Calculated properties

Compound & Symmetry & Theory & ε$_1$ at 633 nm & Imaginary part of the relative permittivity at 633 nm \\
\hline
BaZnSn & P-6m2 & r²SCAN & -0.76 & 9.9 \\